compound; symmetry; case; method; remark; result
Sb4TeSe5; Cm, #8; -; PET-OMat-S+D3(BJ) (machine-learned potential); -; K0 31 GPa
MnCuZn6; P4/mmm, #123; neutral Mn_Cu, 32-atom host supercell; PBEsol+DMFT; -; "largest long-lived d-shell local moment in the paramagnetic state 2.870 μB; maximum equal-time d-shell moment 3.111 μB"
La2Cu2P3; P-1, #2; neutral V_Cu (5-fold site), 28-atom supercell, referenced to the pure elements; r2SCAN meta-GGA; -; ΔEf 1.22 eV
Ge6SSe2Te3; P1; neutral Se-on-Ge antisite (next to 1 S, 4 Se and 1 Te), 24-atom cell; HSE06 hybrid DFT; -; calculated occupied-unoccupied gap 0.000 eV
Sr2Ag2In; -; (101)-oriented slab, approximately 9 Å thick, indexed in the ordered unit cell, with Na on the outermost Sr sites; rev-vdW-DF2; -; electron work function 3.07 eV
Ca4LaY3Ir4Zn4; C2, #5; -; r2SCAN+SOC; doubtful: it includes the strain energy of another functional's geometry; enthalpy of formation -0.52 eV atom⁻¹
ZnGePAs (010) surface; Cc, #9; 15.7 Å thick film; r2SCAN+D3(BJ); -; ionisation energy 5.30 eV
CoSBr; C2/m, #12; two-dimensional structure, 1 monolayer; r2SCAN+rVV10; -; ionisation energy 6.01 eV
M-yttrium orthotantalate (110) surface; -; 9.5 Å thick film; HSE06 hybrid DFT; -; ionisation energy 6.23 eV
Mo4Al3; I4/mmm; W substituting for Mo (next to 6 Al and 8 Mo), 1 in 20; DFT (PBEsol); -; energy of substitution 0.24 eV
Cr2Te2BrI; Pmm2, #25; two-dimensional structure, 2 monolayers; DFT-LDA; -; "density of states N(E) averaged over approximately EF ± 0.2 eV 0.316 states/eV per atom; electron spin polarization in an energy window around EF 77.01 %; highest spin moment of any atom 3.105 μB"
In4P3As; -; (11-20)-oriented slab, thickness ≈ 10 Å, indexed as {110} in the underlying cubic cell, Sb substituted for the outermost As; PBEsol+D3(BJ); -; calculated minimum direct band gap 1.035 eV
Ta4Mo3; R-3m, #166; neutral Ta_Mo (next to 1 Mo and 7 Ta), in the molybdenum-rich limit, using a cell of 28 atoms; PET-MAD-S 1.6 (machine-learned potential); -; ΔEf 0.73 eV
In3Ga4P6As; Imm2; Si substituting for P (site 3 of 6), 1 in 12; HSE06 hybrid DFT; doubtful: it includes the strain energy of another functional's geometry; energy of substitution 2.14 eV
tetragonal spinel ZnV2O4; -; Cu_Zn, 1 of 4 replaced; HSE06 hybrid DFT; not the ground state; "net spin magnetisation per cell 15 μB; highest spin moment of any atom 1.852 μB"
K2AgCoH6; P-3m1, #164; -; DFT (PBEsol); -; average volume per atom 13.6 Å³ per atom
BaAu8Zn4; C2/m, #12; -; DFT (PBEsol); -; density of states N(E) averaged over approximately EF ± 0.4 eV 0.304 states/eV per atom
MnPd14Ag; P4/mmm, #123; neutral Ag_Pd (site 2 of 5), 32-atom host supercell; r2SCAN meta-GGA; -; "density of states N(E) averaged over approximately EF ± 0.4 eV 1.028 states/eV per atom; electron spin polarization in an energy window around EF -20.48 %; net spin magnetisation per cell 16.45 μB; highest spin moment of any atom 4.299 μB"
HfAgGe2; P4/nmm; (100) surface, 3.8 Å film; rev-vdW-DF2; -; density of states N(E) averaged over approximately EF ± 0.2 eV 0.641 states/eV per atom
TaNbNi2Al4; Cm; -; PET-OMat-S (machine-learned potential); -; K0 139 GPa
Sb5As3Se12; Pm, #6; -; r2SCAN+D3(BJ); -; "hole effective mass mh* harmonically averaged over directions 0.759 m0; Sb2Se3–As2Se3 mixing energy (Pnma endmembers as reference) 12.59 meV/atom"
Cr4BC; I422; -; HSE06 hybrid DFT; -; calculated band gap 0.00 eV
CaVO3; -; (100)-oriented slab, thickness ~8 Å, S replacing the outermost O atoms; DFT (PBEsol); -; total magnetic moment per atom 0.07 Bohr magnetons per atom
MgZnO2; P-4m2; (100) surface, 4.9 Å film; rigid-ion Morse (force field); -; E_surf 1.29 J/m2
Nb6Mo5Ge; Immm, #71; -; PET-OMat-S (machine-learned potential); -; "Hill-averaged shear modulus GH 69.14 GPa; Hill-averaged Young's modulus 185.9 GPa; VRH Poisson's ratio 0.344; polycrystalline longitudinal sound velocity 5.671 km s⁻¹; vt (polycrystal) 2.762 km s⁻¹; θD from elastic constants 359.7 K"
In4GaAl3N8; Cm, #8; neutral V_Al (site 2 of 3), 32-atom supercell, referenced to the pure elements; PET-OMat-S+D3(BJ) (machine-learned potential); doubtful: the cell, or its vacuum, may be too small for this result; ΔEf 8.66 eV
VMnCoPt; P-1, #2; -; DFT (PBEsol); doubtful; total magnetic moment per atom 0.32 Bohr magnetons per atom
TiNb15; Pm-3m, #221; -; AM05; -; density of states N(E) averaged over approximately EF ± 0.4 eV 1.485 states/eV per atom
Hf4NiGe; I422, #97; -; r2SCAN meta-GGA; -; "D_calc 12.66 g/cm^3; average distance from each atom to its closest neighbor 2.729 Å; average bond length from Ge to its 10 closest atoms 2.746 Å; average bond length from Ni to its 10 closest atoms 2.746 Å"
V8Mo4Cr (001) surface; C2/m, #12; 9.1 Å thick film; r2SCAN meta-GGA; -; density of states N(E) averaged over approximately EF ± 0.2 eV 0.991 states/eV per atom
La4AgZn3; P4/mmm, #123; Mg_Ag, 1 of 4 replaced; DFT (PBEsol); -; energy of substitution 0.34 eV
UCoSn (10-10) surface; P-62m, #189; 12.0 Å thick film; r2SCAN meta-GGA; doubtful; "density of states N(E) averaged over approximately EF ± 0.2 eV 0.658 states/eV per atom; electron spin polarization in an energy window around EF 71.32 %; highest spin moment of any atom 2.735 μB"